Simulation summary

Cs2C3HO3N3·2H2O in #44
functional: DFT (r2SCAN)
nearest-neighbour bond length d(O–H): 0.98 Å
nearest-neighbour bond length d(N–H): 1.02 Å
nearest-neighbour bond length d(C–O): 1.26 Å
nearest-neighbour bond length d(C–N): 1.33 Å
nearest-neighbour bond length d(Cs–O): 3.20 Å

C32H28Ag2F2N2O4 in P-1
functional: r²SCAN+rVV10
average Bader volume per Ag atom: 20.3 Å³
average Bader volume per C atom: 10.2 Å³
average Bader volume per O atom: 15.1 Å³
average Bader volume per N atom: 13.4 Å³
average Bader volume per H atom: 6.4 Å³
average Bader volume per F atom: 15.1 Å³

Pd2Bi2Te in Cmc21
functional: DFT (r2SCAN)
450 nm reflectance: 60 %
550 nm reflectance: 63 %
633 nm reflectance: 65 %
650 nm reflectance: 65 %

BaGeS2 in #14
functional: r²SCAN+rVV10 shifted to the HSE06 gap
calculated offset of the absorption onset above the band gap: 0.09 eV
direct absorption onset at α = 10 μm⁻¹: 3.12 eV
589 nm absorption coefficient due to k-conserving transitions: 0.00 per μm
theoretical maximum power conversion efficiency of a 0.5 μm thick solar cell from direct absorption: 8.5 %